At the r2SCAN+rVV10 level, Sr3Te2Se (space group P-3m1) shows an effective mass of electrons in the (001) plane of 0.37 m0 and an electron effective mass me* along the c direction of 0.38 m0. At the r2SCAN+rVV10 level, C5H4ClNO3S (space group P21/c, #14) shows a conduction-band effective mass along b of 2.2 m0, a me* at 9° from the ab-plane normal of 2.4 m0 and an electron effective mass in a direction tilted 9 degrees from the a axis of 3.2 m0. According to r2SCAN+rVV10, Sr3ThS7 (space group Imm2) has an electron effective mass along the a axis of 0.21 m0, an electron effective mass me* along the c direction of 1.4 m0 and a conduction-band effective mass along b of 48 m0. According to r2SCAN+rVV10, BaCaZnP2 (space group Cmc21) has an electron effective mass me* along the c direction of 0.34 m0, an electron effective mass along the a axis of 0.36 m0 and a conduction-band effective mass along b of 4.0 m0. At the r2SCAN level, GaO (space group P41212) shows an effective mass of electrons in the (001) plane of 0.80 m0 and an electron effective mass me* along the c direction of 1.1 m0. According to r2SCAN, Ag3Na3P2 (space group R-3m, #166) has an effective mass of electrons in the (001) plane of 0.16 m0 and an electron effective mass me* along the c direction of 1.3 m0. At the r2SCAN+U level, Co4YbBaO7 (space group Cc, #9) shows a conduction-band effective mass along b of 14 m0 and an electron effective mass along the a axis of 36 m0. At the r2SCAN level, HfSrS3 (space group P21/m, #11) shows a conduction-band effective mass along b of 0.31 m0, an electron effective mass in a direction tilted 3 degrees from the a axis of 0.52 m0 and a me* at 3° from the ab-plane normal of 5.1 m0. According to r2SCAN+rVV10, C10H13ClN4O3 (space group P-1, #2) has an electron effective mass at 15° from [110] of 2.3 m0, a me* at 3° from the ab-plane normal of 11 m0 and an electron effective mass at 21° from [1−10] of 16 m0. At the r2SCAN level, InHgCsF6 (space group Imma, #74) shows an electron effective mass along the a axis of 0.55 m0, an electron effective mass me* along the c direction of 0.68 m0 and a conduction-band effective mass along b of 0.68 m0. According to r2SCAN, PuSc2TlO8 (space group Cmmm, #65) has an electron effective mass me* along the c direction of 6.7 m0, an electron effective mass along the a axis of 39 m0 and a conduction-band effective mass along b of 40 m0. At the r2SCAN level, ZrAg2F6 (space group P42/mnm, #136) shows an effective mass of electrons in the (001) plane of 0.64 m0 and an electron effective mass me* along the c direction of 0.62 m0. At the r2SCAN+U level, CrSe3O8H (space group Pnma, #62) shows an electron effective mass along the a axis of 2.6 m0, a conduction-band effective mass along b of 2.8 m0 and an electron effective mass me* along the c direction of 4.9 m0. According to r2SCAN+U, MnRhTaO6 (space group P42nm) has an effective mass of electrons in the (001) plane of 1.3 m0 and an electron effective mass me* along the c direction of 3.9 m0. At the r2SCAN+rVV10 level, CsLi2BrCl2 (space group Cmcm) shows an electron effective mass along the a axis of 0.42 m0, a conduction-band effective mass along b of 0.43 m0 and an electron effective mass me* along the c direction of 0.43 m0. According to r2SCAN, RuSi4P4 (space group P1) has an electron effective mass in a direction tilted 31 degrees from the c axis of 0.23 m0, a me* at 43° from the ab-plane normal of 0.46 m0 and an effective electron mass at 26° to the b* axis of 2.9 m0.